[r2SCAN+rVV10//rev-vdW-DF2] the reaction CH3CH2OH* → CH3CHOH* + H* on Mo(110) precovered with 1.7 C6H6 per nm², 1.75 nm² cell (remark: the same calculation in rev-vdW-DF2 missed its lab check on clean surfaces' barriers): reaction barrier measured from the adsorbed reactant = 0.64 eV, reverse activation energy relative to the separately adsorbed products = 1.11 eV